First-principles data

Pd2Pt3Ag (P4/mmm) / r2SCAN / N(EF) 1.13 per eV per atom
FrAuUSe₃ (Cmcm) / r2SCAN+rVV10 / E_f -1.24 eV atom⁻¹
Rb7DyFe6O2(PO4)8 (P-1) / HSE06 (remark: 4f levels left out) / computed smallest direct gap 3.77 eV
KTaSi₃O₉ (P-6c2) / r2SCAN shifted to the HSE06 gap / index of refraction at 589 nm for light polarized perpendicular to the c-axis 1.66 / refractive index at 589 nm for light polarized along c 1.69
Tm(SeO₃)F (P2₁/c) / r2SCAN / conduction-band density-of-states effective mass 2.9 mₑ / conduction-band effective DOS at room temperature 1.2e+20 cm^-3 / energy difference between the first and second conduction bands 0.00 eV / mh 3.2 mₑ / hole DOS mass mdh 7.5 mₑ / 300 K effective density of valence-band states NV 5.1e+20 cm^-3
Sc5Ru4Al (P4/mmm) / r2SCAN / average interband ε₂ between 800 and 2500 nm 16
MgHf₂Co₃ (P4/mmm) / r2SCAN+SOC / magnetocrystalline anisotropy constant 3.48 MJ/m³ / magnetocrystalline anisotropy energy 0.67 meV per magnetic atom
Ba4RhAuCl2 (P2/m) / r2SCAN+rVV10 / atomic volume 34.0 Å^3/atom
CaNiP2 (I-4m2) / r2SCAN / L* 64 / color coordinate a* 9 / CIELAB yellow-blue coordinate b* 0.00 / colour coordinate C* (CIELAB) 9
TbBi2O4Cl (P4/mmm) / r2SCAN / ab-plane hole mass 0.97 mₑ / hole effective mass along the c axis 1.4 mₑ
NiAgSb₆ (C2/m) / r2SCAN+rVV10 / N(EF) 0.48 per eV per atom
Cr₅Mn (Cmmm) / r2SCAN / d(log moment)/d(log volume) 1.57 / bulk modulus under hydrostatic loading 74.9 GPa